Simulation summary

Rb2(SH)I (space group P21/m), S-site Cl (ClS)
functional: the study of a defect in HSE06 (with r2SCAN+rVV10's lattice and size correction)
EA − E_VBM of the defect (HSE06): 2.68 eV
min(ET − EV, EC − ET) for the deepest defect level in HSE06: 1.85 eV
HSE06 donor transition level of the dopant below the conduction-band minimum: 1.85 eV

NdSb3Se6 (space group P21/m), vacant Se site (VSe)
functional: the study of a defect in HSE06 (in r2SCAN+rVV10's lattice)
remark: 4f levels left out
EA − E_VBM of the defect (HSE06): 0.65 eV
energy distance from the anion vacancy's deepest charge transition level to the closer band edge with the HSE06 hybrid functional: 0.52 eV
EC − ED (HSE06): 0.50 eV

BaZn(CN2)2 (space group Pbca), N-site O (ON)
functional: the study of a defect in HSE06 (on r2SCAN+rVV10's structures)
EA − E_VBM of the defect (HSE06): 3.37 eV
min(ET − EV, EC − ET) for the deepest defect level in HSE06: 1.67 eV
HSE06 donor transition level of the dopant below the conduction-band minimum: 1.67 eV

Mg2GeO4 (space group Pnma), F on O's site
functional: the study of a defect in HSE06 (with r2SCAN's lattice and size correction)
EA − E_VBM of the defect (HSE06): 4.46 eV
min(ET − EV, EC − ET) for the deepest defect level in HSE06: 1.39 eV
HSE06 donor transition level of the dopant below the conduction-band minimum: 1.39 eV

zirconium nitride fluoride (space group P21/c), interstitial H (H_i)
functional: the study of a defect in HSE06 (with r2SCAN's lattice and size correction)
EA − E_VBM of the defect (HSE06): 2.41 eV
min(ET − EV, EC − ET) for the deepest defect level in HSE06: 0.84 eV
HSE06 donor ionisation energy of interstitial hydrogen (level below EC): 0.84 eV
E_f(H_i⁺, EF = E_VBM) from HSE06 referenced to H2(g): -0.65 eV

K4ZrO4 (space group P-1), interstitial H (H_i)
functional: the study of a defect in HSE06 (on r2SCAN+rVV10's structures)
EA − E_VBM of the defect (HSE06): 3.43 eV
min(ET − EV, EC − ET) for the deepest defect level in HSE06: 1.06 eV
HSE06 donor ionisation energy of interstitial hydrogen (level below EC): 1.06 eV

Sr2SBr2 (space group P-3m1), Sr-site La (LaSr)
functional: the study of a defect in HSE06 (with r2SCAN+rVV10's lattice and size correction)
EA − E_VBM of the defect (HSE06): 4.46 eV
min(ET − EV, EC − ET) for the deepest defect level in HSE06: 0.64 eV
HSE06 donor transition level of the dopant below the conduction-band minimum: 0.64 eV